{"compound": "ferroelectric orthorhombic (Pca2_1) Hf0.5Zr0.5O2(111) sandwiched between short-circuited Pt(111) electrodes", "system": "6 cation planes thick, ordered alloy, fcc Pt strained to fit the film, abrupt single-domain model, polarization counted from cubic fluorite, with 1 O added for each outermost cation at its top interface, at the bottom electrode", "method": "LDA on r2SCAN+rVV10 geometries", "remark": "the same calculation in r2SCAN+rVV10 missed its lab check; an electrode reconstructed; includes any change in the interface's bonding", "change in the electron barrier on polarization switching (pointing away from the electrode minus toward it) [eV]": 0.19}
{"compound": "a single Mo adatom at an A step (with a square microfacet) of Al(111)", "method": "transition-state theory on PBEsol with r2SCAN+rVV10's prefactor", "remark": "the same calculation in r2SCAN+rVV10 missed its lab check on barriers; a lower site may have been missed; the adatom is metastable, as it's lower once it enters or rearranges the surface; the prefactor is assumed, and may be tenfold off", "rate per path of descending the step by exchange (25 °C) [s⁻¹]": 2.1e+07, "rate per path of descending the step by exchange (100 °C) [s⁻¹]": 2.4e+08, "rate per path of descending the step by exchange (250 °C) [s⁻¹]": 3.8e+09, "rate per path of descending the step by exchange (400 °C) [s⁻¹]": 1.8e+10}
{"compound": "glassy Ga2O3", "system": "one N2 molecule, at one cell's bottleneck, in a ring of 6 Ga and 6 O atoms, centred 1.78 Å from the nearest atom of the undisturbed glass, closest contact N to O 2.30 Å", "method": "rev-vdW-DF2 on r2SCAN+rVV10 geometries", "remark": "not checked against measurements; a learned potential made the glass; bonds of the glass change; for the intact gas, which may also react with the glass; one of the path's saddles is unconfirmed, so the barrier may be too low; a lower path may be missing", "barrier to permeation (highest point of the easiest path through the glass, relative to the free gas) [eV]": 3.77, "barrier to diffusion (highest point of the easiest path through the glass, relative to the lowest site) [eV]": 3.42}
{"compound": "amorphous multicomponent oxide with In, Ga and Zn cations in a mole ratio of 1:3:2", "system": "11 O atoms (those within 4 Å of the defect) at an O vacancy (charge 0; the missing O was bonded to 1 Ga and 3 Zn; nearest metals Zn at 1.2 Å, Ga at 1.4 Å, Zn at 3.0 Å, Zn at 3.2 Å and Ga at 3.2 Å)", "method": "r2SCAN", "remark": "not checked against measurements; a learned potential made the glass; includes a lasting rearrangement of the glass", "mean initial-state O 1s binding-energy shift (relative to the same atoms without the defect) [eV]": -0.05}
{"compound": "amidinate ligand loss from Al(CH3CH(CH2)CH3)2(Me-amd)* to give Al(CH3CH(CH2)CH3)2* and Me-amd* on Al/Ru-terminated RuAl(110)", "system": "Me-amd: N,N'-dimethylacetamidinate", "method": "rev-vdW-DF2", "Al-N distance in the transition state (breaking bond) [Å]": 2.58, "magnitude of the transition state's imaginary frequency (rigid slab) [cm-1]": 160, "net Bader charge on the adsorbate in the transition state [e]": -0.05, "zero-point correction to the forward barrier [eV]": -0.02}
{"compound": "clean cobalt (0001) surface", "system": "reaction Br* + H* → HBr (ligand's removal by adsorbed hydrogen; following HBr → Br* + H*), surface supercell of 0.84 nm²", "method": "rev-vdW-DF2//r2SCAN+rVV10", "remark": "not checked against measurements; a higher saddle may lie on the way; a lower path may exist", "activation barrier [eV]": 1.95, "reverse barrier (from the adsorbed products) [eV]": 0.00, "overall barrier (largest rise from any state to a later one, desorption included) [eV]": 2.25}
{"compound": "4H-polytype SiC, (0001) surface with bilayer steps, remaining dangling bonds terminated by H", "system": "reaction H(g) + CH3* → CH4(g) (abstraction by a radical) at a surface C atom at a step's edge, adjacent C-H group, surface supercell of 2.62 nm²", "method": "transition-state theory on rev-vdW-DF2//r2SCAN+rVV10", "remark": "r2SCAN+rVV10 missed its lab check on barriers", "log10 of the rate of crossing the barrier in s⁻¹ (from the gas at 1 Torr, per free site, 1100 °C)": 2.5, "log10 of the rate of crossing the barrier in s⁻¹ (from the gas at 1 Torr, per free site, 1350 °C)": 2.9, "log10 of the rate of crossing the barrier in s⁻¹ (from the gas at 1 Torr, per free site, 1600 °C)": 3.3}
{"compound": "La on the Hf sublattice at the 180° domain boundary on (010) in polar orthorhombic HfO2 (Pca2_1, No. 29)", "system": "tetragonal-preserving, in-register wall, +1% biaxial strain normal to the polar direction, q=-1, defect at (0, 0, 0) in non-polar parent coordinates, wall area per defect 53 Å²", "method": "r2SCAN on r2SCAN+rVV10 geometries", "remark": "not checked against measurements; uncorrected for its images' field, which can attract the wall", "binding energy to the wall (positive if they attract) [eV]": 0.214, "size of its energy difference between the two domains [eV]": 0.001}
{"compound": "(101)-oriented alpha-cristobalite SiO2 with 4.9 Q3 Si-OH surface sites per nm²", "system": "band of the rock of CH3 bonded to N (the 2nd highest in wavenumber of 3 such; 3 modes per cell) at the reacting site after the step Mg-O-H* + Hf(NMe2)4 → Mg-O-Hf(NMe2)3* + HNMe2 (earlier: MgCp2 binds at O-H and loses Cp as CpH, then H2O replaces the grafted group's Cp with OH, releasing CpH), simulation cell of 1.6 nm²", "method": "r2SCAN+rVV10", "remark": "not checked against measurements; the product may have lower forms", "infrared intensity (per cell, field normal to the surface) [km/mol]": 2.8}
{"compound": "isolated Cs atom on a suspended pristine InSe monolayer", "system": "where the atom settles on the sheet", "method": "r2SCAN+rVV10", "Bader charge of Cs [e]": 0.89, "shortest Cs-Se distance [Å]": 3.55}
{"compound": "amorphous indium gallium oxide with an atomic In:Ga ratio of 2:1", "system": "O atom (bonded to 3 In; 3.56 Å from the defect) at an O vacancy (charge 0; the missing O was bonded to 2 In and 1 Ga; nearest metals Ga at 1.5 Å, In at 1.9 Å, In at 2.4 Å, In at 3.2 Å and Ga at 3.3 Å)", "method": "r2SCAN", "remark": "not checked against measurements; a learned potential made the glass; with the core hole its sign may differ", "initial-state O 1s binding-energy shift (relative to its element's mean in the defect-free film) [eV]": -0.48, "initial-state O 1s binding-energy shift (relative to the same atom without the defect) [eV]": -0.03}
{"compound": "conversion of adsorbed Al(CH3)2Cl2 and adsorbed NiCl into adsorbed Al(CH3)Cl2 and adsorbed Ni(CH3)Cl on Al-terminated Ni2Al3(10-11)", "method": "optB88-vdW//rev-vdW-DF2", "remark": "this method puts whole depositions too far uphill", "reaction energy (each species adsorbed separately) [eV]": -0.36}